DFT results

compound & system & theory & remark & (+2/+1) charge transition level above the VBM of amorphous In3GaZn2O8 [eV] \\
\hline
V_In defect in the interface region of a-HfO2 on a-In3GaZn2O8 & 3.2 Å deep in a-In3GaZn2O8, measured from interface 1 & HSE06 hybrid DFT & one site in one model; the glass itself may hold the carrier; includes a wider rearrangement of the stack; a broken-symmetry spin state; this method missed its lab check & 0.16 \\
Al substituting for In, with H added, near the a-Al2O3/a-In3GaZn2O8 interface & 0.1 Å deep in a-Al2O3, measured from interface 1 & HSE06 hybrid DFT & one site in one model; a metastable level; the glass itself may hold the carrier; includes a wider rearrangement of the stack; its depth differs with its charge; this method missed its lab check & 0.52 \\